Computed values

With HSE06, we obtain for the point defect Ca_Zr in m-zirconia (remark: this charge state isn't settled) a Ca–O nearest-neighbour bond length for charge -2 of 2.21 Å and a distance of the Ca atom from the lattice site, charge -2 of 0.06 Å.

With DD-RSH-CAM, we obtain for the point defect Ca_Hf in monoclinic hafnium oxide a Ca–O nearest-neighbour bond length for charge -2 of 2.19 Å and a distance of the Ca atom from the lattice site, charge -2 of 0.05 Å.